DFT results

DFT (r2SCAN) predicts that orthorhombic La<sub>2</sub>Pd<sub>3</sub>Si<sub>5</sub> (Ibam, no. 72) has a density of Si p states at the Fermi level of 0.103 per eV per atom of any kind.